Calculated properties

a-In$_{0.6}$Ga$_{0.26}$Al$_{0.14}$O$_{1.5}$ by r²SCAN (remark: a learned potential made the glass) → static relative permittivity 14.7
a-La$_{0.5}$Zr$_{0.36}$Ta$_{0.14}$O$_{1.82}$ by r²SCAN (remark: a learned potential made the glass) → static relative permittivity 24.2
a-Zn$_{0.6}$Ge$_{0.26}$W$_{0.14}$O$_{1.54}$ by r²SCAN (remark: a learned potential made the glass) → static relative permittivity 11.7
a-Se$_{0.5}$Ge$_{0.3}$Te$_{0.2}$ by r²SCAN (remark: a learned potential made the glass) → static relative permittivity 10.9
a-Si$_{0.94}$Na$_{0.06}$O$_{1.91}$ by r²SCAN (remark: a learned potential made the glass) → static relative permittivity 4.17
a-SiMgO$_x$N$_y$ (Si:Mg = 79:21, O:N = 57:43) by r²SCAN (remark: a learned potential made the glass) → static relative permittivity 7.97
a-Ge$_{0.35}$Te$_{0.15}$S$_{0.5}$ by r²SCAN (remark: a learned potential made the glass) → static relative permittivity 9.58
a-Se$_{0.6}$As$_{0.4}$ by r²SCAN (remark: a learned potential made the glass) → static relative permittivity 10.8
a-Ge$_{0.23}$Si$_{0.28}$Se$_{0.24}$S$_{0.25}$ by r²SCAN (remark: a learned potential made the glass) → static relative permittivity 9.38
a-SiMgO$_x$N$_y$ (Si:Mg = 80:20, O:N = 83:17) by r²SCAN (remark: a learned potential made the glass) → static relative permittivity 5.73
a-Si$_{0.56}$B$_{0.34}$P$_{0.1}$O$_{1.88}$ by r²SCAN (remark: a learned potential made the glass) → static relative permittivity 3.61
amorphous Ta82Zr12Ti6 oxide by r²SCAN (remark: a learned potential made the glass) → static relative permittivity 17.7
a-In$_{0.73}$Zn$_{0.21}$Sn$_{0.06}$O$_{1.43}$ by r²SCAN (remark: a learned potential made the glass) → static relative permittivity 15.3
a-Ti$_{0.9}$Pb$_{0.1}$O$_{1.9}$ by r²SCAN (remark: a learned potential made the glass) → static relative permittivity 31.4
amorphous SiO2-MgO-Al2O3 (molar ratio 43.4:42.3:14.3) by r²SCAN (remark: a learned potential made the glass) → static relative permittivity 6.86
a-Ge$_{0.07}$As$_{0.07}$Sb$_{0.23}$Te$_{0.63}$ by r²SCAN (remark: a learned potential made the glass) → static relative permittivity 45.2